Calculated properties

According to r2SCANh, tetragonal Ga16Ge8SeS7 (#82) has a net magnetization of 0.00 Bohr magnetons per atom.
According to r2SCAN+rVV10, monoclinic InAl7N8 (#8) has a net magnetization of 0.00 Bohr magnetons per atom.
At the r2SCAN level, ZnRuO4 (P2/c) shows a net magnetization of 0.00 Bohr magnetons per atom.
At the r2SCAN+rVV10 level, orthorhombic ScAgSn (#46) shows a net magnetization of 0.00 Bohr magnetons per atom.
According to r2SCAN+rVV10, LiAcBi (P4/nmm) has a net magnetization of 0.00 Bohr magnetons per atom.
According to r2SCAN+rVV10, triclinic NbS2ICl (#2) has a net magnetization of 0.00 Bohr magnetons per atom.
According to r2SCAN, cubic LaPd3Se4 (#223) has a net magnetization of 0.00 Bohr magnetons per atom.
According to r2SCAN, Sr3MgIrO6 (R-3c) (remark: the magnetic order is undecided) has a net magnetization of 0.09 Bohr magnetons per atom.
According to r2SCAN, monoclinic La4Pd5Cu2 (#10) has a net magnetization of 0.00 Bohr magnetons per atom.
According to r2SCAN, Ti5Al2Sn (Fmmm) (remark: the magnetic order is undecided) has a net magnetization of 0.00 Bohr magnetons per atom.
At the r2SCAN level, tetragonal CeTc4P2 (#136) (remark: the magnetic order is undecided) shows a net magnetization of 0.00 Bohr magnetons per atom.
According to PBE0, thortveitite-type indium germanate has a net magnetization of 0.00 Bohr magnetons per atom.
According to r2SCAN, Be35MoSe36 (Cm) (remark: the magnetic order is undecided) has a net magnetization of 0.03 Bohr magnetons per atom.
At the r2SCAN level, Tb2TiAl9 (P4/mmm) (remark: 4f moments left out) shows a net magnetization of 0.00 Bohr magnetons per atom.
According to PBEsol, tetragonal Nb5Te4 (#87) has a net magnetization of 0.00 Bohr magnetons per atom.
According to r2SCAN+rVV10, rhombohedral Ba2Ag2Se3 (#166) has a net magnetization of 0.00 Bohr magnetons per atom.
At the r2SCANh level, FeTi15S32 (Cm) (remark: the magnetic order is undecided) shows a net magnetization of 0.08 Bohr magnetons per atom.
At the r2SCAN level, tetragonal LiCuAl2Te4 (#82) shows a net magnetization of 0.00 Bohr magnetons per atom.
According to r2SCAN+U, triclinic Sr16Cu7CrO28 (#1) (remark: the magnetic order is undecided) has a net magnetization of 0.06 Bohr magnetons per atom.
According to HSE06, ilmenite-type manganese metastannate has a net magnetization of 0.00 Bohr magnetons per atom.
At the r2SCAN+rVV10 level, monoclinic CuCdAlS3 (#8) shows a net magnetization of 0.00 Bohr magnetons per atom.
At the r2SCAN+rVV10 level, cubic Pt2Cd (#227) shows a net magnetization of 0.00 Bohr magnetons per atom.
At the r2SCAN+rVV10 level, orthorhombic PbCu2S2 (#62) shows a net magnetization of 0.00 Bohr magnetons per atom.
At the r2SCAN+rVV10 level, cubic La3YO6 (#206) shows a net magnetization of 0.00 Bohr magnetons per atom.